1. AlUGe₂ (P4/mmm): Meep, on r2SCAN extinction ratio of the wire grid at 248 nm 31.0 dB, wire-grid polarizer transmittance at 248 nm 48 %